Computed values

[PBE+D3(BJ)] SnPtSSe₃ (No. 6), 2D sheet, thickness of 2 layers: cleavage energy E_cl = 0.51 J m-2